Simulation summary

crystal & case & method & remark & electric quadrupole coupling constant C_Q of the O-17 nucleus [MHz] \\
\hline
low-density amorphous InGaZnO$_{4}$ (5.24 g/cm³) & O atom (bonded to 2 In and 1 Ga; 3.74 Å from the defect) at interstitial H (charge -1; as a hydroxyl; nearest metals Ga at 2.5 Å, In at 2.6 Å, Zn at 2.8 Å, In at 3.0 Å and In at 3.1 Å) & LAK on r2SCAN geometries & such values missed their lab check; a learned potential made the glass; metals trap two of the electrons, and in HSE06 such forms are almost never as stable as charge +1 & 3.87 \\